Calculated properties

We ran r2SCAN on a Cd_Ta center in tantalum metal (Im-3m) and found that its partial charge on cadmium from Bader analysis is -0.73 e, its μ(Cd) is 0 μB, its relaxation volume is 1.6 Å3 and its closest Cd-Ta contact is 2.94 Å.

When a Ta_Cd center in cadmium(II) telluride (charge +3, atom: Cd with 4 Te at 2.80 to 3.10 Å, 4.8 Å from the defect) is calculated with r2SCAN, the Cd Bader charge q (ground state) is 0.60 e and the change in Cd Bader charge relative to the perfect crystal is 0.00 e.